## (0 0 1)-oriented tetragonal Ir2Nb surface (I4_1/amd, tetragonal), thickness t = 12.0 Å
PET-OMat-S (machine-learned potential) results
surface energy: 2.81 J m-2